Calculated properties

Crystal, Symmetry, System, Functional, Remark, Result
AlPdY, Pnma, "neutral N interstitial (N(i)), 24-site supercell", DFT (r2SCAN), -, density of states within about 0.4 eV of the Fermi level 0.440 states/eV per atom
SnPdHf, P63mc, -, WC, -, density of states within about 0.4 eV of the Fermi level 0.248 states/eV per atom
Nb2BAs, P63/mmc, -, r2SCAN+SOC, -, density of states within about 0.4 eV of the Fermi level 0.281 states/eV per atom
NiSi, Pmmn, "substitutional Ga impurity at the Ni site (GaNi), substitution level 1/16", r2SCAN+rVV10, -, density of states within about 0.4 eV of the Fermi level 0.336 states/eV per atom
GaZnMg, C2/m, "neutral vacant Ga site (VGa), 24-site supercell", HISS, doubtful: a label or description may not fit the structure that was computed, density of states within about 0.4 eV of the Fermi level 0.248 states/eV per atom
Hf2CN, R3m, "neutral C self-interstitial (C(i)), 28-site supercell", HSEsol, -, density of states within about 0.4 eV of the Fermi level 0.225 states/eV per atom
AgLaMgSi2, I-4m2, "neutral Si-on-Mg antisite defect (SiMg), 25-site supercell", optB88-vdW, -, density of states within about 0.4 eV of the Fermi level 0.427 states/eV per atom
Sc8CN3S3, R-3m, -, DFT (LDA), -, density of states within about 0.4 eV of the Fermi level 0.390 states/eV per atom
MnIr3Al2, P-3m1, "Ge substituting for Al, 1 in 12", DFT-PBEsol, -, density of states within about 0.4 eV of the Fermi level 0.333 states/eV per atom; spin polarisation near the Fermi level 72.27 %; largest spin moment on one atom 3.476 μB
NiPd3Si4, Pm, "neutral Ni-on-Pd antisite defect (NiPd) (site 3 of 3), 32-site supercell", DFT-PBEsol, -, density of states within about 0.4 eV of the Fermi level 0.299 states/eV per atom
In8AuPd6, R-3, "neutral vacant Pd site (VPd), 30-site supercell", DFT-PBEsol, -, density of states within about 0.4 eV of the Fermi level 0.379 states/eV per atom
ZnCu2Pd9, P4/mmm, "neutral vacant Pd site (VPd) (site 1 of 4), 48-site supercell", DFT (r2SCAN), -, density of states within about 0.4 eV of the Fermi level 0.856 states/eV per atom
Sc4Pd2AgIn, R-3m, -, OFR2, -, density of states within about 0.4 eV of the Fermi level 0.742 states/eV per atom
D019 Ir3W, P63/mmc, "substitutional Co impurity at the W site (CoW), substitution level 1/6", DFT (r2SCAN), -, density of states within about 0.4 eV of the Fermi level 0.531 states/eV per atom; spin polarisation near the Fermi level -11.03 %; net spin moment of the cell 3.408 μB; largest spin moment on one atom 2.304 μB
η2-AlCu, C2/m, "Hg substituting for Al (next to 3 Al and 8 Cu), 20% Hg", r2SCAN+SOC, -, density of states within about 0.4 eV of the Fermi level 0.229 states/eV per atom
Sc3TaNb2C6, C2/m, "neutral C vacancy (site 2 of 2), 36-atom cell", DFT (LDA), -, density of states within about 0.4 eV of the Fermi level 0.234 states/eV per atom
In3Rh2Ti3, P-62m, "neutral In-on-Ti antisite defect (InTi), 24-site supercell", HSE12s, -, density of states within about 0.4 eV of the Fermi level 0.389 states/eV per atom
ordered Ta0.75Nb0.25Sn2, P422, -, DFT-PBEsol, -, density of states within about 0.4 eV of the Fermi level 0.576 states/eV per atom; highest zone-centre vibration of the computed cell 222.3 cm⁻¹; energy of mixing from TaSn2 and NbSn2 in the I4/mcm structure -0.908 meV/atom
AgPd12Mg3, P4/mmm, "neutral vacant Pd site (VPd) (site 2 of 5), 32-site supercell", DFT-PBEsol, -, density of states within about 0.4 eV of the Fermi level 0.847 states/eV per atom
Y8BTe4S3, R-3m, "neutral vacant Y site (VY) (3-fold site), 32-site supercell", DFT-PBEsol, -, density of states within about 0.4 eV of the Fermi level 0.343 states/eV per atom
PdCoLaSb2, Cmme, "substitutional Fe impurity at the Co site (FeCo), substitution level 1/6", DFT (r2SCAN), -, density of states within about 0.4 eV of the Fermi level 0.509 states/eV per atom
Ga8CuMg2, Cmmm, -, DFT-PBEsol, -, density of states within about 0.4 eV of the Fermi level 0.354 states/eV per atom
alpha-Ta2C, P-3m1, -, rev-vdW-DF2, -, density of states within about 0.4 eV of the Fermi level 0.264 states/eV per atom
B6N3P2As, P3m1, "neutral vacant As site (VAs), 48-site supercell", MN12-SX, -, density of states within about 0.4 eV of the Fermi level 0.056 states/eV per atom